First-principles data

formula & symmetry & method & result \\
\hline
AuLa2Pd9 & P4/mmm & r2SCAN & compression modulus 130 GPa \\
Ag2CuO4Pt & P2/m & r2SCAN & computed derivative of the smallest direct gap with respect to ln V -4.04 eV; logarithmic derivative of the magnetic moment with respect to volume -0.60; B 135 GPa \\
Ge2IrMg4Rh & P-6m2 & r2SCAN & Bader volume averaged over Mg sites 6.4 Å3; Bader volume averaged over Rh sites 33.0 Å3; Bader volume averaged over Ir sites 36.0 Å3; Bader volume averaged over Ge sites 21.8 Å3 \\
Mg2Pt9Sn & P4/mmm & r2SCAN & formation energy -0.55 eV/atom \\